First-principles data

AuInSn (space group P42/mmc), Mg(Sn), substitution level 1/8 by PBEsol → average DOS within approximately ±0.4 eV of the Fermi level 0.361 states/eV per atom
CoMoRhRu (space group Pm), Co(Mo) (q = 0) (site 1 of 2), supercell of 32 atoms by r2SCAN → average DOS within approximately ±0.4 eV of the Fermi level 0.768 states/eV per atom, spin polarization ratio near the Fermi energy -7.30 %, cell spin magnetic moment 11.44 μB, maximum local spin moment 2.059 μB
AuNbPd14 (space group P4/mmm) by optB88-vdW → average DOS within approximately ±0.4 eV of the Fermi level 1.093 states/eV per atom
InPd3Sn4Sr2 (space group P-4m2) by PBEsol → average DOS within approximately ±0.4 eV of the Fermi level 0.432 states/eV per atom
AlAu3Ca2Zn4 (space group C222), Cd(Zn) (site 1 of 3), substitution level 1/12 by r2SCAN → average DOS within approximately ±0.4 eV of the Fermi level 0.392 states/eV per atom
BIr6Ti2 (space group P4/mmm), V(B) (q = 0), supercell of 36 atoms by HSE06 → average DOS within approximately ±0.4 eV of the Fermi level 0.257 states/eV per atom
BiSn4Te5 (space group I4/m), I(Te) (next to 1 Bi and 5 Sn), substitution level 1/15 by HSE06 → average DOS within approximately ±0.4 eV of the Fermi level 0.374 states/eV per atom
La3Au3Al5Ga (space group Cm) by PBEsol → average DOS within approximately ±0.4 eV of the Fermi level 0.522 states/eV per atom, ΔH_mix relative to LaAuGa2 (R-3m) and LaAuAl2 (R-3m) 0.825 meV per atom
NbO (space group Pm-3m), P(O), 16.7% P doping by r2SCAN → average DOS within approximately ±0.4 eV of the Fermi level 0.341 states/eV per atom
L12 Pt3Ag (space group Pm-3m), Y substituting for Ag, 1 in 8 by HSEsol → average DOS within approximately ±0.4 eV of the Fermi level 0.651 states/eV per atom
Sr2NiSbO6 (space group Fm-3m) by r2SCAN → average DOS within approximately ±0.4 eV of the Fermi level 0.158 states/eV per atom, Hill-averaged shear modulus GH 101.5 GPa, Hill-averaged Young's modulus 253.5 GPa, c11 302.6 GPa, c12 100.4 GPa, c44 101.9 GPa
HfTa5W6 (space group C2/m), V(Ta) (q = 0) (site 2 of 3), supercell of 24 atoms by PBEsol → average DOS within approximately ±0.4 eV of the Fermi level 0.925 states/eV per atom